Calculated properties

With r2SCAN, quasi-harmonic to first order, we obtain for Zn3BeS4 [I-42m] a r2SCAN-calculated average linear thermal expansivity at T = 300 K of 7.3 ×10⁻⁶ K⁻¹, an average linear thermal expansion coefficient from 300 to 1000 K calculated with r2SCAN of 8.5 ×10⁻⁶ K⁻¹, a Grüneisen γ (300 K, r²SCAN) of 0.91 and a constant-volume thermal pressure coefficient at 300 K from the r2SCAN functional of 1.78 MPa/K.